Crystal	Case	Functional	Remark	Quadrupole coupling C_Q of ¹¹⁵In [MHz]
amorphous InGaZnO4	In atom (bonded to 6 O; 2.68 Å from the defect) at interstitial H (charge -1; as a hydroxyl; nearest metals Zn at 2.2 Å, Zn at 2.3 Å, Ga at 2.4 Å, In at 2.7 Å and In at 3.0 Å)	LAK on r2SCAN geometries	such values missed their lab check, which had only other elements; a learned potential made the glass; it may ionize in a larger cell; metals trap two of the electrons, and in HSE06 such forms are almost never as stable as charge +1; includes a lasting rearrangement of the glass	-222